DFT results

amorphous WO3 with 4.1 OH per nm² (a model of tungsten's native oxide), reaction C5H13O3Si* + H2 → C5H14O3Si + H* at a full inhibitor layer of trimethoxy(propyl)silane (bound by Si(nPr)(OMe)3 + H* → SiC5H13O2* + CH4O; 2.0 per nm²), 1.46 nm² cell by r2SCAN+rVV10 (remark: one patch of a glass that a learned potential made; the reference surface relaxed to a lower form) -> length of the new H-W bond in the product 1.73 Å